K2P3 [Fddd] was studied in r2SCAN+rVV10 shifted to the HSE06 gap, where its refractive index n along [100] at λ = 589 nm equals 3.83, its real part of the refractive index for E ∥ b at 589 nm equals 3.45 and its nc(589 nm) equals 2.21.
LaRu2Ga2 [I4/mmm] was studied in r²SCAN, where its absolute value of eQV_zz/h at the ruthenium nucleus equals 102 MHz, its maximum ruthenium nuclear quadrupole resonance (NQR) frequency equals 30.5 MHz, its EFG Vzz (Ga) equals 4.83 ×10²¹ V/m², its electric field gradient asymmetry η at the gallium nucleus equals 0.00, its absolute value of eQV_zz/h at the gallium nucleus equals 20.0 MHz and its maximum gallium nuclear quadrupole resonance (NQR) frequency equals 9.98 MHz.
Within r²SCAN, double perovskite Sr2CuOsO6 is found to have a K/G of 2.66, a longitudinal speed of sound of 5.40 km/s, a transverse sound velocity of 2.70 km/s, a vm of 3.03 km/s, a Debye temperature (ΘD) of 391 K and a κ_min of 1.1 W/(m K).
monoclinic Zr2ZnSb [No. 11] was studied in r²SCAN, where its 4d orbital population per Zr atom (occupied states) equals 3.4, its centre of gravity of the occupied Zr 4d states with respect to the Fermi energy equals -1.75 eV, its 3d orbital population per Zn atom (occupied states) equals 9.9, its centre of gravity of the occupied Zn 3d states with respect to the Fermi energy equals -7.46 eV, its 5s orbital population per Sb atom (occupied states) equals 1.5 and its centre of gravity of the occupied Sb 5s states with respect to the Fermi energy equals -10.51 eV.
trigonal Ba3U2SnS9 [No. 164] was studied in r2SCAN+rVV10, where its volume per atom equals 28 Å³/atom.
triclinic Ni13Rh2 [No. 2] was studied in r²SCAN, where its Ni 3d contribution to N(EF) in states per eV per Ni atom equals 0.97 and its Rh 4d contribution to N(EF) in states per eV per Rh atom equals 0.66.
triclinic RbLaVS4 [No. 2] was studied in HSE06, where its largest absolute integrated magnetization in any V atomic sphere equals 0.88 μ_B.
Within r2SCAN+rVV10, monoclinic CsBi [No. 14] is found to have an average Cs Bader charge of 0.69 e and an average Bi Bader charge of -0.69 e.